| crystal | symmetry | functional | result |
|---|---|---|---|
| La2CuSb4 | P-4m2 | DFT-r2SCAN | root mean square Fermi speed 0.80 ×10⁶ m/s; coupling weighted logarithmic mean phonon energy 9.8 meV; coupling weighted root mean square phonon energy 12 meV; lambda times mean square phonon energy 52 meV²; phonon energy below which half of lambda lies 10 meV; highest phonon energy 26 meV |
| Y4Ag3Al | P4/mmm | DFT-r2SCAN | root mean square Fermi speed 0.44 ×10⁶ m/s; coupling weighted logarithmic mean phonon energy 9.3 meV; coupling weighted root mean square phonon energy 13 meV; lambda times mean square phonon energy 78 meV²; phonon energy below which half of lambda lies 8.6 meV; highest phonon energy 32 meV |
| B2 YRh | Pm-3m | DFT-r2SCAN | root mean square Fermi speed 0.59 ×10⁶ m/s; states of both spins at Fermi level 0.46 per eV per atom; electron phonon coupling lambda 0.10; transport electron phonon coupling 0.11; phonon energy below which half of the transport coupling lies 12 meV; phonon energy below which half of the resistivity at 77 K lies 11 meV |
| C14 Laves phase YbMg2 | - | DFT-r2SCAN | root mean square Fermi speed 0.43 ×10⁶ m/s; states of both spins at Fermi level 0.74 per eV per atom; electron phonon coupling lambda 0.15; transport electron phonon coupling 0.15; phonon energy below which half of the transport coupling lies 16 meV; phonon energy below which half of the resistivity at 77 K lies 8.5 meV |